Computed values

Crystal & Symmetry & System & Method & Remark & Surface energy [J/m2] & experiment \\
\hline
BiYO2Te & I4mm, no. 107 & (100) surface, 7.8 Å film & rev-vdW-DF2 & doubtful: it includes the strain energy of another functional's geometry & 0.93 & - \\
face-centered cubic copper & - & (001) surface, 10.9 Å film & CHGNet 0.3.0 (machine-learned potential) & - & 1.02 & Cu (Fm-3m): mean surface energy 1.67 J/m² (near melting point) \\
MoPt2 & Immm, no. 71 & (001) surface, 12.4 Å film & MEAM (force field) & - & 2.66 & - \\
AgAl & R-3m & (10-11) surface, 10.2 Å film & PBE+D3 & doubtful: it includes the strain energy of another functional's geometry & 1.26 & - \\
TaMoN2 & P-3m1, no. 164 & (10-10) surface, 9.9 Å film & DFT-PBE & doubtful: it includes the strain energy of another functional's geometry & 2.03 & - \\
SnSiC2 & I-42d, no. 122 & (110) surface, 8.4 Å film & PET-OMat-S (machine-learned potential) & - & 2.23 & - \\
alpha-aluminum & - & (110) surface, 5.6 Å film & EAM (force field) & - & 1.04 & Al (Fm-3m): mean surface energy 1.1 J/m² (300 K, approximate) \\
NbN & I41md & (110) surface, 5.1 Å film & DFT-PBE & - & 2.72 & - \\
MgCdS2 & R-3m & (11-20) surface, 15.2 Å film & LAK & doubtful: it includes the strain energy of another functional's geometry & 0.81 & - \\
S-MgCuAl2 & - & (001) surface, 7.1 Å film & DFT (LDA) & doubtful: it includes the strain energy of another functional's geometry & 1.73 & - \\
Fe3CoPtNi & Amm2, no. 38 & (010) surface, 7.4 Å film & EAM (force field) & - & 2.15 & - \\
GeSe2 & Fdd2 & (010) surface, 22.1 Å film & DFT-PBE & - & 0.18 & - \\
antifluorite magnesium germanide & - & (311) surface, 5.8 Å film & LAK & doubtful: it includes the strain energy of another functional's geometry & 1.16 & - \\
Hf2Ag & I4/mmm, no. 139 & (001) surface, 17.7 Å film & SevenNet-l3i5 (machine-learned potential) & - & 2.14 & - \\
Ga3NAs2 & I-4m2 & (100) surface, 3.8 Å film & DFT-PBE & - & 0.36 & - \\
BeZnO2 & I-42d, no. 122 & (110) surface, 9.1 Å film & DFT (LDA) & doubtful: it includes the strain energy of another functional's geometry & 1.77 & - \\